First-principles data

Formula; Space group; Method; Remark; CBM effective mass [mₑ]
tetragonal LiGaTe₂; P4̄m2; PBEsol+SOC; doubtful; 0.10
PbHg2Zn2Se5; I-4m2; mBEEF; -; 0.15